InGaAs2, recoiling As atom, CuAu-ordered zinc blende structure, bonded to 2 Ga and 2 In, 144-atom cell at 0 K, kicked along [1 -0.47 -0.69], 56° from pointing at a bonded neighbour, on a line that passes 1.2 Å from the In atom 4.8 Å ahead, one trajectory after a recoil of 13.1 eV | r2SCAN molecular dynamics | minimum Ga–In distance reached in the cell: 2.55 angstrom | d_min(In–In) reached in the cell: 3.26 angstrom